crystal  space group  system  method  remark  mean defect-induced phonon scattering rate at 1.5 THz [ns⁻¹]  mean defect-induced phonon scattering rate at 2 THz [ns⁻¹]  mean defect-induced phonon scattering rate at 3 THz [ns⁻¹]  mean defect-induced phonon scattering rate at 4 THz [ns⁻¹]  mean defect-induced phonon scattering rate at 6 THz [ns⁻¹]
beta-Ga<sub>2</sub>O<sub>3</sub>  No. 12  point defect P<sub>O</sub>, threefold-coordinated O site with two tetrahedral Ga neighbors, +1 charge state, P displaced off-site, free-carrier scattering neglected, defect concentration 1×10²⁰ cm⁻³  PBEsol (partly with r2SCAN force constants) + T-matrix and Boltzmann transport  the same calculation in r2SCAN missed its lab check on dopants that give free carriers; the defect's scattering is probably a little low  2.9  20  110  110  110